{"formula": "Co4Fe5Pd", "sg": "P4/mmm, tetragonal", "case": "(001) biaxial strain, ε = +2%", "xc": "CHGNet 0.3.0 (machine-learned potential)", "total energy per atom referenced to zero strain [meV atom⁻¹]": 1.218, "average in-plane stress (σ_xx + σ_yy)/2 (tensile > 0) [GPa]": 0.820}
{"formula": "Fe2Co2PtNi", "sg": "Amm2", "case": "-2% biaxial strain in the (001) plane", "xc": "MACE-MPA-0 (machine-learned potential)", "total energy per atom referenced to zero strain [meV atom⁻¹]": 2.351, "average in-plane stress (σ_xx + σ_yy)/2 (tensile > 0) [GPa]": -1.301}
{"formula": "bilayer strontium ruthenate (Sr3Ru2O7)", "sg": "I4/mmm, tetragonal", "case": "-1.5% [110] uniaxial strain", "xc": "SevenNet-0 (machine-learned potential)", "total energy per atom referenced to zero strain [meV atom⁻¹]": 1.127, "axial stress under uniaxial loading (tensile positive) [GPa]": -1.784}
{"formula": "Mg14AlSb", "sg": "P-6m2", "case": "-2.4% biaxial strain in the (10-10) plane", "xc": "SevenNet-l3i5 (machine-learned potential)", "total energy per atom referenced to zero strain [meV atom⁻¹]": 3.448, "average in-plane stress (σ_xx + σ_yy)/2 (tensile > 0) [GPa]": -1.048}
{"formula": "LiNiO7P2", "sg": "C2, monoclinic", "case": "+1.6% equibiaxial strain in (100), other strain components zero", "xc": "SevenNet-0 (machine-learned potential)", "total energy per atom referenced to zero strain [meV atom⁻¹]": 2.623, "average in-plane stress (σ_xx + σ_yy)/2 (tensile > 0) [GPa]": 2.332}
{"formula": "C3Si7", "sg": "R3m, rhombohedral", "case": "(0001) biaxial strain, ε = -0.75%", "xc": "MEAM (force field)", "total energy per atom referenced to zero strain [meV atom⁻¹]": 1.427, "average in-plane stress (σ_xx + σ_yy)/2 (tensile > 0) [GPa]": -2.135}
{"formula": "TaReMo2P4", "sg": "Pmm2", "case": "-2% biaxial strain in the (001) plane", "xc": "PET-MAD-S 1.6 (machine-learned potential)", "total energy per atom referenced to zero strain [meV atom⁻¹]": 15.76, "average in-plane stress (σ_xx + σ_yy)/2 (tensile > 0) [GPa]": -9.016}
{"formula": "C2SiTi", "sg": "P3m1, trigonal", "case": "+3.6% equibiaxial strain in (0001), other strain components zero", "xc": "DFT-PBE", "total energy per atom referenced to zero strain [meV atom⁻¹]": 38.15, "average in-plane stress (σ_xx + σ_yy)/2 (tensile > 0) [GPa]": 13.36}
{"formula": "magnesium germanium nitride (MgGeN2)", "sg": "R3m, rhombohedral", "case": "(0001) biaxial strain, ε = +0.75%", "xc": "DFT-PBEsol", "total energy per atom referenced to zero strain [meV atom⁻¹]": 1.276, "average in-plane stress (σ_xx + σ_yy)/2 (tensile > 0) [GPa]": 2.406}
{"formula": "SSe7W4", "sg": "Cm, monoclinic", "case": "-1.5% [100] uniaxial strain", "xc": "PBE+D3(BJ)", "total energy per atom referenced to zero strain [meV atom⁻¹]": 1.051, "axial stress under uniaxial loading (tensile positive) [GPa]": -1.110}
{"formula": "rock-salt zirconium monocarbide", "case": "ε = +4.5% along [001], all other strain components zero", "xc": "PET-MAD-S 1.6 (machine-learned potential)", "total energy per atom referenced to zero strain [meV atom⁻¹]": 33.15, "axial stress under uniaxial loading (tensile positive) [GPa]": 16.68}
{"formula": "beta-NiZn", "sg": "Pm-3m, cubic", "case": "ε = -3.6% along [001], all other strain components zero", "xc": "MACE-MPA-0 (machine-learned potential)", "total energy per atom referenced to zero strain [meV atom⁻¹]": 8.123, "axial stress under uniaxial loading (tensile positive) [GPa]": -6.426}
{"formula": "Sn3S2Se", "sg": "C2/m", "case": "-2% uniaxial strain along [001]", "xc": "rev-vdW-DF2", "total energy per atom referenced to zero strain [meV atom⁻¹]": 1.980, "axial stress under uniaxial loading (tensile positive) [GPa]": -1.235}
{"formula": "PbSn4Te5", "sg": "I4/mmm, tetragonal", "case": "+1% [100] uniaxial strain", "xc": "PET-MAD-S 1.6 (machine-learned potential)", "total energy per atom referenced to zero strain [meV atom⁻¹]": 0.378, "axial stress under uniaxial loading (tensile positive) [GPa]": 0.361}
{"formula": "S2Te3Zn5", "sg": "R3m, rhombohedral", "case": "ε = -2.25% along [1-100], all other strain components zero", "xc": "Stillinger-Weber (force field)", "total energy per atom referenced to zero strain [meV atom⁻¹]": 6.977, "axial stress under uniaxial loading (tensile positive) [GPa]": -4.138}
{"formula": "NiPtAg6Cu8", "sg": "Pm", "case": "+1.2% biaxial strain in the (010) plane", "xc": "EAM (force field)", "total energy per atom referenced to zero strain [meV atom⁻¹]": 2.202, "average in-plane stress (σ_xx + σ_yy)/2 (tensile > 0) [GPa]": 2.066}
{"formula": "FeHSe2", "sg": "Pnnm, orthorhombic", "case": "(001) biaxial strain, ε = -1%", "xc": "PET-OMat-S (machine-learned potential)", "total energy per atom referenced to zero strain [meV atom⁻¹]": 2.450, "average in-plane stress (σ_xx + σ_yy)/2 (tensile > 0) [GPa]": -2.869}
{"formula": "InGa4N5", "sg": "R3m", "case": "+1.5% biaxial strain in the (0001) plane", "xc": "GFN1-xTB (tight binding)", "total energy per atom referenced to zero strain [meV atom⁻¹]": 3.582, "average in-plane stress (σ_xx + σ_yy)/2 (tensile > 0) [GPa]": 2.713}
{"formula": "SiO2", "sg": "I-4", "case": "+1.5% biaxial strain in the (110) plane, other dimensions held", "xc": "DFT-PBE", "total energy per atom referenced to zero strain [meV atom⁻¹]": 0.912, "average in-plane stress (σ_xx + σ_yy)/2 (tensile > 0) [GPa]": 0.930}
{"formula": "HfS2Se2Ti", "case": "free-standing 2D crystal, in-plane ε_xx = ε_yy = +1%", "xc": "DFT-PBEsol", "total energy per atom referenced to zero strain [meV atom⁻¹]": 1.655, "average in-plane stress (tensile positive) [N/m]": 0.843}
{"formula": "Co3LiNa2O6", "sg": "C2/m, monoclinic", "case": "(001) biaxial strain, ε = +1.5%", "xc": "PET-OMat-S (machine-learned potential)", "total energy per atom referenced to zero strain [meV atom⁻¹]": 2.911, "average in-plane stress (σ_xx + σ_yy)/2 (tensile > 0) [GPa]": 3.292}
{"formula": "Ge3N8Zr3", "sg": "R3, rhombohedral", "case": "(0001) biaxial strain, ε = +2%", "xc": "PET-MAD-S 1.6 (machine-learned potential)", "total energy per atom referenced to zero strain [meV atom⁻¹]": 6.245, "average in-plane stress (σ_xx + σ_yy)/2 (tensile > 0) [GPa]": 3.180}
{"formula": "Mo2NbTa", "sg": "Pmmm, orthorhombic", "case": "under +1.5% shear between [010] and [001]", "xc": "PET-OMat-S (machine-learned potential)", "total energy per atom referenced to zero strain [meV atom⁻¹]": 0.989, "shear stress [GPa]": 1.252}
{"formula": "ZB indium(III) phosphide", "case": "under +2.4% shear between [110] and [001]", "xc": "PBE+D3(BJ)", "total energy per atom referenced to zero strain [meV atom⁻¹]": 1.940, "shear stress [GPa]": 1.004}